{"formula": "Ru4PdSi5", "sg": "P4/mmm", "xc": "r2SCAN+SOC", "remark": "doubtful: it includes the strain energy of another functional's geometry", "E_form [eV/atom]": -0.53}
{"formula": "Hf3TiS4Se4", "case": "Te_S center (site 4 of 4) in a sheet, on 1 of 12 sublattice sites", "xc": "r2SCAN", "CBM depth below vacuum [eV]": 5.41}